Simulation summary

1. RbKCaSnO$_4$ (space group P2/m, #10), +3% biaxial strain parallel to (001): r²SCAN longest center-to-vertex distance in the Rb coordination polyhedron 2.993 Å, strain component in the direction normal to (001) -1.552 %
2. monoclinic TlK2RbBr4 (space group #10), +2.4% (001) biaxial strain: r²SCAN longest center-to-vertex distance in the Rb coordination polyhedron 3.430 Å, strain component in the direction normal to (001) -2.972 %